{"formula": "sphalerite-type CdTe", "case": "Re_{Cd}, defect charge of +1", "xc": "r2SCAN", "Bader charge of Te (mean over 4 atoms 2.6 Å from the defect's centre) [e]": -0.44, "Bader charge of Cd (mean over 11 atoms 4.6 Å from the defect's centre) [e]": 0.58}